Formula; Symmetry; System; Functional; Remark; Surface formation energy [J m⁻²]; measured
TiAu2; I4/mmm; (001) surface, 4.2 Å film; PET-OMat-S (machine-learned potential); -; 1.34; -
RbSrCO3F; P-6m2; (11-20) surface, 7.9 Å film; GGA-PBEsol; -; 0.46; -
alpha-Ti; -; (11-20) surface, 8.7 Å film; GGA-PBE; doubtful: it includes the strain energy of another functional's geometry; 1.86; Ti (P63/mmc): mean surface energy = 1.7 J/m²
Zr; Fm-3m; (001) surface, 11.2 Å film; MEAM (force field); -; 2.54; Zr (α (hcp), P63/mmc): mean surface energy = 1.9 J/m²
NiMg; Pm-3m; (110) surface, 8.5 Å film; SevenNet-l3i5 (machine-learned potential); -; 1.01; -
LiFeAs; P4/nmm; (100) surface, 7.5 Å film; GGA-PBE; doubtful; 1.42; -
ordered Mg0.5Zn0.5; Pmmn; (100) surface, 7.8 Å film; PET-OMat-S (machine-learned potential); -; 0.64; -
Al2NP; P3m1; (11-20) surface, 5.2 Å film; r²SCAN; doubtful: it includes the strain energy of another functional's geometry; 0.80; -
hexagonal YSi2; -; (11-20) surface, 6.1 Å film; GGA-PBE; doubtful: it includes the strain energy of another functional's geometry; 0.63; -
Ta5NbN6; P-62m; (10-10) surface, 4.5 Å film; MACE-MPA-0 (machine-learned potential); -; 2.50; -
ZnTe; P6422; (10-10) surface, 6.2 Å film; GGA-PBE; doubtful: it includes the strain energy of another functional's geometry; 0.32; ZnTe (F-43m): surface energy = 0.56 J/m² ((110) face, fracture energy, fracture experiments)
CuBi; P63/mmc; (10-10) surface, 7.5 Å film; GGA-PBEsol; -; 0.54; -
antifluorite K2O; -; (110) surface, 6.7 Å film; PBE+D3(BJ); doubtful: it includes the strain energy of another functional's geometry; 0.54; -
double perovskite Sr2ZnWO6; P21/c; (010) surface, 5.6 Å film; GGA-PBE; -; 0.80; -
K2MgCl4; I4/mmm; (100) surface, 9.8 Å film; SevenNet-0 (machine-learned potential); -; 0.16; -
CoNiGeSi; Pmm2; (110) surface, 9.0 Å film; GGA-PBEsol; doubtful: it includes the strain energy of another functional's geometry; 1.28; -
GaAlN2; P3m1; (11-20) surface, 9.4 Å film; RPBE; doubtful: it includes the strain energy of another functional's geometry; 1.84; -
HfSiS; P4/nmm; (100) surface, 7.0 Å film; GGA-PBEsol; -; 1.69; -
WGeSi; Cmcm; (010) surface, 16.1 Å film; r²SCAN; doubtful: it includes the strain energy of another functional's geometry; 2.02; -
CuZnSe2; R3m; (11-20) surface, 5.8 Å film; GGA-PBEsol; -; 0.55; -
TiNbCN; C2/m; (010) surface, 4.6 Å film; GGA-PBEsol; -; 3.28; -
ordered Ga0.8Al0.2As; Cm; (010) surface, 4.0 Å film; r²SCAN; doubtful: it includes the strain energy of another functional's geometry; 0.60; -
MoSi2-type Hf2Cu; I4/mmm; (100) surface, 4.7 Å film; PET-OMat-S (machine-learned potential); -; 1.93; -
B2 MgAu; Pm-3m; (110) surface, 6.9 Å film; PBE+D3; doubtful: it includes the strain energy of another functional's geometry; 1.40; -